compound	space group	theory	remark	formation energy from the elements [eV/atom]
Ag1 Au1 Ga8	C222, orthorhombic	rVV10	doubtful: it includes the strain energy of another functional's geometry	0.01
Ga6 Ni1 Sr1	P4/mmm, tetragonal	optB88-vdW	-	-0.39
ordered MgPbS1.5Se0.5	Cmm2, orthorhombic	LDA	-	-0.82
NbMoInC	P-3m1	HSE06	doubtful: it includes the strain energy of another functional's geometry	-0.29